First-principles data

We ran DFT-r2SCAN on CoCr6Nb2NiZr2 [P2/m] and found that its avg. NN distance at the Zr site (16 neighbors) is 2.934 Å.